AsH3 adsorbed on Mo(110), with half a layer of O in threefold hollows (2×1), coverage 0.89 per nm², intact | r2SCAN+rVV10 (remark: at best metastable, as a reacted form is lower in r2SCAN+rVV10) | length of the shortest adsorbate-to-surface As-Mo bond 2.64 Å | largest adsorption-induced change in As-H bond length -0.014 Å